Calculated properties

compound	symmetry	theory	result
AlCa3Pt3	Cmcm, #63	DFT-r2SCAN	⟨q_Bader⟩(Ca) 1.38 e; ⟨q_Bader⟩(Pt) -1.89 e; ⟨q_Bader⟩(Al) 1.55 e
AgScSrTe3	Cmcm, #63	r2SCAN+rVV10	⟨q_Bader⟩(Ag) -0.03 e; ⟨q_Bader⟩(Sr) 1.49 e; ⟨q_Bader⟩(Sc) 1.71 e; ⟨q_Bader⟩(Te) -1.06 e
Ba2CuPd3	R-3m, #166	DFT-r2SCAN	⟨q_Bader⟩(Ba) 1.12 e; ⟨q_Bader⟩(Pd) -0.68 e; ⟨q_Bader⟩(Cu) -0.18 e
O5PPdSr	C2/c, #15	DFT-r2SCAN	⟨q_Bader⟩(Sr) 1.69 e; ⟨q_Bader⟩(Pd) 1.20 e; ⟨q_Bader⟩(P) 3.86 e; ⟨q_Bader⟩(O) -1.35 e
Cu3Pd12Ti	P4/mmm, #123	DFT-r2SCAN	⟨q_Bader⟩(Ti) 1.61 e; ⟨q_Bader⟩(Pd) -0.21 e; ⟨q_Bader⟩(Cu) 0.30 e
HfRu2Zn	P4/mmm, #123	DFT-r2SCAN	⟨q_Bader⟩(Hf) 1.60 e; ⟨q_Bader⟩(Ru) -0.88 e; ⟨q_Bader⟩(Zn) 0.15 e
BrF3Pb2	C2/m, #12	DFT-r2SCAN	⟨q_Bader⟩(Pb) 1.53 e; ⟨q_Bader⟩(Br) -0.71 e; ⟨q_Bader⟩(F) -0.78 e
La2Mg3Sn2	C2/m, #12	DFT-r2SCAN	⟨q_Bader⟩(La) 1.20 e; ⟨q_Bader⟩(Sn) -2.55 e
MnCo3	Immm	DFT-r2SCAN	⟨q_Bader⟩(Mn) 0.45 e; ⟨q_Bader⟩(Co) -0.15 e
B3O9Sr3V	R-3, #148	r2SCAN+U	⟨q_Bader⟩(Sr) 1.65 e; ⟨q_Bader⟩(V) 2.01 e; ⟨q_Bader⟩(B) 2.40 e; ⟨q_Bader⟩(O) -1.57 e
Ba5Ca2Sr	Cmcm, #63	DFT-r2SCAN	⟨q_Bader⟩(Ba) 0.40 e; ⟨q_Bader⟩(Sr) -0.08 e; ⟨q_Bader⟩(Ca) -0.96 e
InNbTa2	P4/mmm, #123	DFT-r2SCAN	⟨q_Bader⟩(Ta) 0.21 e; ⟨q_Bader⟩(Nb) 0.19 e; ⟨q_Bader⟩(In) -0.61 e